Calculated properties

| Compound | Space group | Theory | Average of the 6 shortest interatomic distances from the Ge site [Å] |
|---|---|---|---|
| ordered GeS₀.₅Se₀.₂₅Te₀.₂₅ | C2/m, No. 12 | r²SCAN | 2.804 |
| Bi₂Ge₂In₃ | C2/m, No. 12 | PBEsol | 2.817 |
| Ge₂S₂Se₄Zr | C2, No. 5 | rVV10 | 2.607 |
| Pb3Ge2HgTe6 | C2/m | PBEsol | 2.978 |